Simulation summary

SrSnIrO6 in P-31c; r2SCAN; rms vibrational amplitude of oxygen in the c direction at 298 K: 0.099 Å; O RMS displacement ⊥ c at 298 K: 0.091 Å
BaIn2Si3O10 in P21/m; r2SCAN; rms displacement of Si along the a axis at 298 K: 0.064 Å; b-axis RMS displacement of Si at 298 K: 0.067 Å; rms vibrational amplitude of silicon in the c direction at 298 K: 0.065 Å; rms displacement of O along the a axis at 298 K: 0.087 Å; b-axis RMS displacement of O at 298 K: 0.090 Å; rms vibrational amplitude of oxygen in the c direction at 298 K: 0.089 Å
fergusonite LaNbO4; r2SCAN; rms displacement of La along the a axis at 298 K: 0.077 Å; b-axis RMS displacement of La at 298 K: 0.076 Å; rms vibrational amplitude of lanthanum in the c direction at 298 K: 0.081 Å; rms displacement of Nb along the a axis at 298 K: 0.078 Å; b-axis RMS displacement of Nb at 298 K: 0.088 Å; rms vibrational amplitude of niobium in the c direction at 298 K: 0.072 Å
α-VO(TeO3) in P2_1/c; r2SCAN+U; rms displacement of O along the a axis at 298 K: 0.093 Å; b-axis RMS displacement of O at 298 K: 0.094 Å; rms vibrational amplitude of oxygen in the c direction at 298 K: 0.088 Å
olivine LiCoAsO4; r2SCAN+U; rms displacement of Li along the a axis at 298 K: 0.177 Å; b-axis RMS displacement of Li at 298 K: 0.130 Å; rms vibrational amplitude of lithium in the c direction at 298 K: 0.116 Å; rms displacement of Co along the a axis at 298 K: 0.076 Å; b-axis RMS displacement of Co at 298 K: 0.076 Å; rms vibrational amplitude of cobalt in the c direction at 298 K: 0.078 Å
RbGaS2 in C2/c; r2SCAN+rVV10; rms displacement of Rb along the a axis at 298 K: 0.154 Å; b-axis RMS displacement of Rb at 298 K: 0.154 Å; rms vibrational amplitude of rubidium in the c direction at 298 K: 0.129 Å; rms displacement of Ga along the a axis at 298 K: 0.102 Å; b-axis RMS displacement of Ga at 298 K: 0.102 Å; rms vibrational amplitude of gallium in the c direction at 298 K: 0.108 Å
double perovskite Sr2CuTeO6; r2SCAN; rms vibrational amplitude of strontium in the c direction at 298 K: 0.096 Å; Sr RMS displacement ⊥ c at 298 K: 0.082 Å; rms vibrational amplitude of copper in the c direction at 298 K: 0.091 Å; Cu RMS displacement ⊥ c at 298 K: 0.063 Å; rms vibrational amplitude of tellurium in the c direction at 298 K: 0.064 Å; Te RMS displacement ⊥ c at 298 K: 0.056 Å
Ba2Y3Si2O8F5 in Pba2; r2SCAN; rms displacement of F along the a axis at 298 K: 0.101 Å; b-axis RMS displacement of F at 298 K: 0.125 Å; rms vibrational amplitude of fluorine in the c direction at 298 K: 0.109 Å
Ca(H2PO4)2·H2O in P-1; r2SCAN+rVV10; rms displacement of P along the a axis at 298 K: 0.098 Å; b-axis RMS displacement of P at 298 K: 0.103 Å; rms vibrational amplitude of phosphorus in the c direction at 298 K: 0.098 Å; rms displacement of O along the a axis at 298 K: 0.129 Å; b-axis RMS displacement of O at 298 K: 0.132 Å; rms vibrational amplitude of oxygen in the c direction at 298 K: 0.130 Å
Ag2NiCr3Se8 in R-3m; r2SCAN; rms vibrational amplitude of silver in the c direction at 298 K: 0.112 Å; Ag RMS displacement ⊥ c at 298 K: 0.120 Å; rms vibrational amplitude of nickel in the c direction at 298 K: 0.094 Å; Ni RMS displacement ⊥ c at 298 K: 0.092 Å; rms vibrational amplitude of chromium in the c direction at 298 K: 0.101 Å; Cr RMS displacement ⊥ c at 298 K: 0.098 Å
KAlF4 in P2_1/m; r2SCAN; rms displacement of F along the a axis at 298 K: 0.126 Å; b-axis RMS displacement of F at 298 K: 0.104 Å; rms vibrational amplitude of fluorine in the c direction at 298 K: 0.122 Å
Fe3Ge2O8 in P21/c; r2SCAN+U; rms displacement of O along the a axis at 298 K: 0.078 Å; b-axis RMS displacement of O at 298 K: 0.077 Å; rms vibrational amplitude of oxygen in the c direction at 298 K: 0.079 Å
DyCuOSe in P4/nmm; r2SCAN; rms vibrational amplitude of dysprosium in the c direction at 298 K: 0.081 Å; Dy RMS displacement ⊥ c at 298 K: 0.070 Å; rms vibrational amplitude of copper in the c direction at 298 K: 0.142 Å; Cu RMS displacement ⊥ c at 298 K: 0.142 Å; rms vibrational amplitude of oxygen in the c direction at 298 K: 0.091 Å; O RMS displacement ⊥ c at 298 K: 0.071 Å
Na2PdF4 in P2_1/c; r2SCAN; rms displacement of F along the a axis at 298 K: 0.138 Å; b-axis RMS displacement of F at 298 K: 0.115 Å; rms vibrational amplitude of fluorine in the c direction at 298 K: 0.134 Å
CuSeO4 in Pnma; r2SCAN; rms displacement of Cu along the a axis at 298 K: 0.092 Å; b-axis RMS displacement of Cu at 298 K: 0.089 Å; rms vibrational amplitude of copper in the c direction at 298 K: 0.105 Å; rms displacement of Se along the a axis at 298 K: 0.072 Å; b-axis RMS displacement of Se at 298 K: 0.083 Å; rms vibrational amplitude of selenium in the c direction at 298 K: 0.081 Å
Ba3Sc2TeO9 in P6_3mc; r2SCAN; rms vibrational amplitude of barium in the c direction at 298 K: 0.099 Å; Ba RMS displacement ⊥ c at 298 K: 0.086 Å; rms vibrational amplitude of scandium in the c direction at 298 K: 0.062 Å; Sc RMS displacement ⊥ c at 298 K: 0.066 Å; rms vibrational amplitude of tellurium in the c direction at 298 K: 0.056 Å; Te RMS displacement ⊥ c at 298 K: 0.060 Å